| formula | space group | system | theory | result |
|---|---|---|---|---|
| tetragonal Ta2MnIn | P4/mmm | - | AM05 | volume 16.7 A^3/atom |
| trigonal HgZn5S5Se | P3m1 | -2.4% uniaxial strain along [0001] | LDA | elastic strain energy 4.564 meV per atom; uniaxial stress (tension positive) -2.925 GPa |